DFT results

formula  symmetry  system  method  remark  total spin magnetic moment of the cell [Bohr magnetons]  largest on-site spin moment [Bohr magnetons]
MgAg2TiS4  I-4  arsenic atom occupying a sulfur lattice site, substitution level 1/16  TPSS  -  1  0.231
CsNa2CuO2  I4/mmm  neutral copper vacancy, simulation box of 30 atoms  r2SCAN+D4  -  1  0.143
CdCr2S4  I41/amd  Sb substituting for Cd, 1 in 4  DFT (LDA)  doubtful: the moment doesn't fit the electron count, so bands are partly filled on this k-mesh  24.78  3.328
LiLa2FeO6  R-3  silver atom occupying a lithium lattice site, substitution level 1/4  r2SCAN+rVV10  not the ground state  12  2.494
CuCNS  P63mc  I substituting for S, 1 in 8  DFT (LDA)  -  1  0.533
Na2GeS3  P21/c  gallium atom occupying a germanium lattice site, x_Ga = 12.5%  DFT (r2SCAN)  -  1  0.362
ordered Cs0.5Rb0.5Br0.5I0.5  P4/mmm  sulfur atom occupying a bromine lattice site, substitution level 1/8  DFT (r2SCAN)  -  0.999  0.517
ordered Sc0.5In0.5N  P3m1  calcium atom occupying a scandium lattice site (site 2 of 2), substitution level 1/8  MS-PBEl  -  0.998  0.178
Rb2ZnGeSe4  I-42m  phosphorus atom occupying a selenium lattice site, substitution level 1/16  DFT (LDA)  -  1  0.685
chalcopyrite silver aluminum telluride  -  hafnium atom occupying a silver lattice site, substitution level 1/10  DFT (r2SCAN)  doubtful: the moment doesn't fit the electron count, so bands are partly filled on this k-mesh  2.75  1.097
Na3Sr2CaSb2Bi  Amm2  neutral bismuth vacancy, simulation box of 36 atoms  B3LYP  -  1  0.077
ordered Sc0.25Ga0.25Al0.25In0.25N  Pm  cadmium atom occupying a scandium lattice site, substitution level 1/4  MS-PBEl  -  0.999  0.372
Sr2ScO3Cl  P4/nmm  neutral Cu interstitial, 28-atom cell  DD-RSH-CAM  doubtful: a hybrid seldom loses a moment, so this one has probably kept a false state from its start  0.000  0.000
ordered Mg0.25Cd0.25Zn0.5O  I-42m  neutral magnesium vacancy, simulation box of 32 atoms  DFT-PBEsol  -  1.937  0.284
LiCaUF8  I-4  neutral hydrogen interstitial, simulation box of 33 atoms  DFT-PBEsol  -  4  1.170
magnesium telluride  R3m  bismuth atom occupying a tellurium lattice site (site 1 of 3), substitution level 1/21  DFT (LDA)  -  0.953  0.264
ordered Cd0.5Hg0.25Zn0.25Se  Amm2  neutral mercury vacancy, simulation box of 32 atoms  r2SCAN+D4  doubtful: the moment doesn't fit the electron count, so bands are partly filled on this k-mesh  0.596  0.114
Ba3SrTa2O9  P-3m1  selenium atom occupying a tantalum lattice site, substitution level 1/4  DFT-PBEsol  -  1  0.160
c-indium oxide  -  tungsten atom occupying an indium lattice site (site 1 of 2), substitution level 1/16  DFT-PBEsol  doubtful: the moment doesn't fit the electron count, so bands are partly filled on this k-mesh  1.593  0.752
Cu2HgSiS4  Pmn21  Te substituting for Hg, 1 in 4  AM05  doubtful: the moment doesn't fit the electron count, so bands are partly filled on this k-mesh  1.718  0.601
strontium stannate  Imma  tungsten atom occupying a tin lattice site, substitution level 1/6  BEEF-vdW  doubtful: the moment doesn't fit the electron count, so bands are partly filled on this k-mesh  1.781  1.279
MgSc2MoO6  R3  neutral scandium on the molybdenum site, simulation box of 40 atoms  BEEF-vdW  -  5.001  1.310
NiBiAsO5  P-1  Co substituting for Ni, 1 in 4  r2SCAN+rVV10  -  9  2.629
LiFeAl2O6  C2/m  manganese atom occupying an iron lattice site, substitution level 1/5  N12  not the ground state  14  2.272